DFT results

r2SCAN run on Ca₂PdPt intermetallic (Fm3̄m) finished: E_form = -0.82 eV atom⁻¹
optPBE-vdW run on GaAlIn₂PAs₃ (Cm) finished: volume per atom = 26.0 Å3/atom